the gas-phase protolysis TiF4 + CH3C(O)OH → Ti(CH3C(O)O)F3 + HF
functional: ωB97X-D3(BJ)
entropy change of the reaction at 298 K and 1 bar: -13.8 J/(mol K)
ZPE contribution to the enthalpy of reaction: -8.0 kJ mol⁻¹

antiparallel bilayer of H-WTe2 on HfS2 in AbC CbC stacking, atomic planes listed from the bottom, A/B/C for anions, layers strained to share one in-plane unit cell
functional: rev-vdW-DF2
remark: not checked against measurements; rough, as the gap is nearly or fully closed
electrostatic potential difference (vacuum above minus vacuum below): 461.6 mV

reaction CH4* → CH3* + H* on Ni-terminated δ-Ni2Si(100) (axes b < a < c) precovered with 7.6 CH3 per nm², surface cell area 1.05 nm²
functional: RPBE//rev-vdW-DF2
remark: not checked against measurements; the layer rearranges into a higher form than its reference, and a lower one may exist; the search may have missed a lower arrangement of the layer
reaction energy for separately adsorbed reactants and products: 2.41 eV

Si(100)-(2×1) fully terminated by H–Si–Si–NH2 dimers, all oriented the same way along the row, reaction N-H* + ZrCp(NMe2)3 → N-Zr(C5H5)(NMe2)2* + HNMe2 (first ligand exchange), 1.18 nm² supercell
functional: r²SCAN+rVV10
TS bond length of the new H-N bond: 1.35 Å
TS bond length of the new Zr-N bond: 2.43 Å
TS bond length of the scissile N-H bond: 1.25 Å
TS bond length of the scissile Zr-N bond: 2.32 Å
transition-state ν_imag (lower bound): 1085 cm-1

the aqueous cleavage of the Si-N bond of Si(NHSiH3)(OH)2-NHSiH3 (a cluster model of silicon nitride) by HO2⁻ (keeping its O-O bond), 3 further explicit waters, etchant at 1 mol/L, associative path
functional: LC-ωPBE-D3(BJ)/SMD//B3LYP-D4
remark: this method missed its lab check
Gibbs free energy change from the separated reactants to the product complex at 25 °C: -17.4 kJ mol⁻¹

clean β-Si3N4(0001) slab, C atom (in C5HF6O2; bonded to O and 2 C, and to N of the surface; one of 2 alike) of reacted hexafluoroacetylacetone (enol) (split into C5HF6O2 (on N and Si) and H (on N)), θ = 0.67 nm⁻²
functional: PBEsol ΔSCF on r²SCAN+rVV10 geometries
remark: not checked against measurements; the surface is metastable, as it has a lower form; other products may be lower
core-level C 1s binding-energy shift (relative to C bonded to O and 2 C in gaseous Hhfac, a mean over 2 such atoms): -0.62 eV

bare Ti(0001) slab, Mo atom (in Cl4Mo; bonded to 4 Cl, and to 3 Ti of the surface) of the adsorbed product of the step MoCl5 → MoCl4* + Cl*, θ = 0.84 nm⁻²
functional: r²SCAN ΔSCF on r²SCAN+rVV10 geometries
remark: its lab check passed, but had no case like this; its calibration, in a metal, may not carry over; the product may have lower forms; less sure for a transition metal in a compound
Mo 3d5/2 BE (vs. EF, one-point calibration to experiment): 227.33 eV

Co(CH3N(CH3)CH2CHN(CH3)CH3)Cl2 on Co(0001)
functional: rev-vdW-DF2
remark: this method missed its lab check; some starts fell apart, so it may be short-lived
formation energy relative to Co(s), CH4(g), NH3(g), HCl(g) and H2(g): 3.44 eV

amorphous SiO2 with 4.1 OH per nm², reaction O-H* + O-BH2* → (O)2BH* + H2 (later ligand exchange; following O-H* + BH3 → O-BH2* + H2; the grafted B is bonded to one O and one OH of the surface), 1.45 nm² cell
functional: r²SCAN+rVV10
remark: not checked against measurements; one patch of a glass that a learned potential made
reaction energy to the separated products: -0.89 eV
reaction energy to the adsorbed products, before desorption: -0.96 eV
desorption energy of the gas-phase product: 0.08 eV

amorphous gallium zinc oxide with an atomic Ga:Zn ratio of 2:1, Zn atom (with a share of the trapped electrons; neighbours O at 1.94, 2.12 and 2.13 Å; nearest metal Ga at 2.39 Å; 4.01 Å from the defect) at interstitial H (charge -1; as a hydroxyl; nearest metals Ga at 2.5 Å, Zn at 2.5 Å, Ga at 2.5 Å, Ga at 2.7 Å and Ga at 2.8 Å)
functional: HSE06 on r²SCAN geometries
remark: such values missed their lab check; a learned potential made the glass; metals trap two of the electrons; the sign means little, as η is near 1
C_Q (e²qQ/h) of ⁶⁷Zn: -23.2 MHz
asymmetry parameter η of the electric field gradient tensor: 0.93

fluorinated (-111) surface of monoclinic ZrO2 with 18.0 F atoms per nm², reaction Zr(acac)3* + F* + Hacac(g) → Zr(acac)4* + HF(g) at a top Zr atom (originally bonded to 6 F; already out on the surface, 6.4 Å from its lattice site), reconstructed surface, 1.33 nm² cell
functional: rev-vdW-DF2//r²SCAN+rVV10
remark: not checked against measurements; a state may be metastable; crowded by its periodic images; the surface has many rebuilt forms, and lower ones may exist; the surface is metastable, as it has a lower form
reaction energy ΔE for taking up the ligand: 0.75 eV

amorphous In-Ga-Zn-O (In:Ga:Zn = 1:4:1), O atom (bonded to 3 In and 1 Ga at 2.00 to 2.30 Å), melt-quench model no. 8, without defects
functional: LAK on r²SCAN geometries
remark: such values missed their lab check; a learned potential made the glass
¹⁷O quadrupolar coupling constant C_Q: 3.03 MHz

bixbyite yttria, defect pair of a N dopant on an O site and a missing Y atom, charge +1, spin 1/2, on the Y site with 6 O at a mean 2.28 Å, about C1 symmetry, nucleus: Y with 6 O at 2.16 to 2.80 Å, 3.72 Å from the atom with the most spin
functional: DD-PBE0 on HSE06 geometries
Voronoi atomic spin population ρ: 0.002 electrons

rock-salt magnesium oxide, defect pair of an Al dopant on a Mg site and a B dopant on a Mg site, charge +1, spin 1/2, about Cs symmetry, nucleus: O with 6 Mg at 2.09 to 2.12 Å, 2.99 Å from the atom with the most spin
functional: DD-PBE0 on HSE06 geometries
¹⁷O hyperfine coupling (Axx + Ayy + Azz)/3: -6.07 MHz
¹⁷O anisotropic HFCC A_aniso (A∥ = A_iso + 2A_aniso): -0.35 MHz
eQV_zz/h at the ¹⁷O nucleus: 0.46 MHz
Voronoi atomic spin population ρ: 0.002 electrons

amorphous In-Ga-Zn-O (In:Ga:Zn = 3:2:1), In atom (bonded to 5 O; to 6 O without the defect; 2.19 Å from the defect) at an O vacancy with one H 2.8 Å away (charge -1; as H on metal; the missing O was bonded to 4 In; the metals nearest to the vacant site are In at 1.7 Å, In at 2.0 Å, In at 2.2 Å, In at 2.4 Å and Ga at 3.4 Å)
functional: r²SCAN
remark: such values missed their lab check, which had only other elements; a learned potential made the glass; it may ionize in a larger cell; metals trap two of the electrons, and in HSE06 such forms are almost never as stable as charge +1
indium-115 quadrupolar coupling C_Q: 327 MHz
asymmetry parameter η of the electric field gradient tensor: 0.51

one additional O atom incorporated in an amorphous Ni50Zr50 matrix, single cell, lowest-energy site, Zr neighbors at 2.09, 2.13, 2.13 and 2.14 Å
functional: r²SCAN
remark: a learned potential made the glass
q_Bader(O): -1.39 e
approximate V̄_O per atom: 4.8 Å³
largest displacement of any host atom (here Zr): 0.35 Å